Computed values

| formula | symmetry | system | theory | remark | result |
|---|---|---|---|---|---|
| Cu5Ge | C2/m | neutral Ge antisite on the Cu site (Ge_Cu) (site 2 of 3), supercell of 36 atoms | r2SCAN | - | density of states N(E) averaged over approximately EF ± 0.4 eV 0.280 states/eV per atom |
| UPTe | I4/mmm | As at the P position (As_P), 1-in-10 replacement | r2SCAN | doubtful: it includes the strain energy of another functional's geometry | ΔE_sub -0.80 eV |
| LaTa2SiGeC | P4mm | - | r2SCAN-L | doubtful: it includes the strain energy of another functional's geometry | mixing enthalpy with respect to P4/mmm LaTa2Si2C and P4/mmm LaTa2Ge2C -3.294 meV per atom |
| HfWC | P31m | - | r2SCAN+SOC | - | density of states N(E) averaged over approximately EF ± 0.4 eV 0.409 states/eV per atom |
| Li2CdTl | F-43m | (110)-oriented surface, 7.1 Å slab | LDA | doubtful: it includes the strain energy of another functional's geometry | surface energy 0.86 J/m² |
| Ti4CrPd3 | P4/mmm | (110) surface, 4.1 Å film | PBEsol | - | surface energy 2.09 J/m² |
| Cd2Zn5Te7 | P1 | Cu substituting for Zn (site 2 of 5), 1 in 10 | r2SCAN+D3(BJ)-ATM+SOC | doubtful: it includes the strain energy of another functional's geometry | ΔE_sub 1.21 eV |
| Sc2ZrIr9 | P4/mmm | neutral N interstitial, 24-atom cell | HSE06 | - | density of states N(E) averaged over approximately EF ± 0.4 eV 0.497 states/eV per atom |
| Be2ZnTe3 | Cc | (010)-oriented surface, 12.2 Å slab | HISS+SOC | - | E_vac − E_VBM 5.74 eV |
| LaRh2Zn5 | Immm | (010) surface, 3.7 Å film | HSE06 | doubtful | density of states N(E) averaged over approximately EF ± 0.2 eV 0.337 states/eV per atom |
| CsCl-type CaPd | Pm-3m | neutral B interstitial, 32-atom cell | r2SCAN+rVV10 | - | density of states N(E) averaged over approximately EF ± 0.4 eV 0.380 states/eV per atom |
| Ga2Al2N3P | R3m | (11-20)-oriented surface, 6.5 Å slab | PBEsol | - | computed bandgap energy 1.10 eV |
| CsKLi2TiSe4 | P2 | - | r2SCAN | - | formation energy -1.50 eV atom⁻¹ |
| Ca2LaInSe4 | P2/m | - | r2SCAN | - | volume per atom 28.6 Å3/atom |
| TiAg2Al | Fm-3m | - | r2SCAN+rVV10 | - | density of states N(E) averaged over approximately EF ± 0.4 eV 0.597 states/eV per atom |
| Y3PSb2 | I4/mmm | (001) surface, 8.9 Å film | HSE06 | doubtful: it includes the strain energy of another functional's geometry | surface energy 0.45 J/m² |
| Ni2AlSiGe2 | P1 | - | HSEsol+SOC | doubtful: it includes the strain energy of another functional's geometry | mixing enthalpy with respect to C2221 Ni2AlGe3 and C2221 Ni2AlSi3 9.029 meV per atom |
| Zr2Ti3RuN6 | C2/m | (010) surface, 9.2 Å film | vdW-DF-C09 | doubtful: it includes the strain energy of another functional's geometry | surface energy 2.90 J/m² |
| GaS (gallium(II) sulfide) | R-3m | Ru at the Ga position (Ru_Ga), 1-in-14 replacement | r2SCAN+D3(BJ) | - | lattice constant a 3.595 Å; c lattice constant 23.04 Å; ⟨dNN⟩ (dopant site, 4-fold coordination) 2.310 Å; per-atom volume change ΔV/V0 -0.427 % |
| MgZnO2 | P-4m2 | (100)-oriented surface, 4.9 Å slab | HISS | - | electron affinity 2.69 eV |
| Ca2AgAuAs2 | P-6m2 | (11-20)-oriented surface, 8.8 Å slab | MS0 | - | electron affinity 3.49 eV |
| Hg2ZnS2Se | Cm | P at the S position (P_S) (site 4 of 4), 1-in-12 replacement | HSE06 | doubtful: a missing or small moment may come from starting with too little spin, or none | computed energy separation between the highest filled and lowest empty states 0.000 eV |
| PtSe2 (platinum diselenide) | - | Al at the Pt position (Al_Pt) in a sheet, 1-in-12 replacement | r2SCAN | - | work function φ 5.96 eV |
| ScCuSnS3 | Cmc21 | (110)-oriented surface, 3.6 Å slab | HSE06 | - | surface energy 0.39 J/m² |
| Mg4AgAu5InHg | P2/m | - | r2SCAN+SOC | doubtful: it includes the strain energy of another functional's geometry | mixing enthalpy with respect to P2/m Mg4Ag6InHg and P2/m Mg4Au6InHg -17.76 meV per atom |
| LaPtSbO6 | P312 | - | PBEsol | - | lowest zone-center optical phonon frequency (negative if imaginary) 118.6 cm-1 |
| LaY14Zr | P4/mmm | neutral Zr self-interstitial (Zr_i), supercell of 32 atoms | r2SCAN | - | max. displacement of host atoms 2.084 Å |
| Ag7Cu | Cmmm | (100)-oriented surface, 7.8 Å slab | HSE06 | - | computed bandgap energy 0.00 eV |
| MgHg2S3 | Imm2 | (010) surface, 6.1 Å film | HSE06 | - | E_vac − E_VBM 6.54 eV |
| Ca2Pt3PdZn4 | C222 | Al at the Zn position (Al_Zn) (site 2 of 3), 1-in-12 replacement | r2SCAN | - | density of states N(E) averaged over approximately EF ± 0.4 eV 0.296 states/eV per atom |
| TiVAl2 | P4/mmm | neutral Al vacancy (Vac_Al), relative to the pure elements, supercell of 36 atoms | r2SCAN+D3(BJ) | - | energy of formation 3.29 eV |
| Ca2Pb | Pnma | neutral Ca vacancy (4-fold site), 24-atom cell, Pb-rich | PET-OMat-S (machine-learned potential) | - | energy of formation 0.80 eV |